Computed values

crystal; system; functional; remark; O–H bond length [Å]; O–C bond length [Å]; H···acceptor distance of the hydrogen bond donated to O [Å]; z coordinate relative to the highest non-hydrogen atom of the slab without adsorbate [Å]
bare amorphous InGaZnO4; "O atom (bonded to H and C; donating an H bond to O) of intact adsorbed acetic acid, coverage 0.86 per nm²"; r²SCAN+rVV10; "one small patch, and a learned potential made the glass; at best metastable, as a reacted form is lower"; 1.09; 1.28; 1.38; 1.2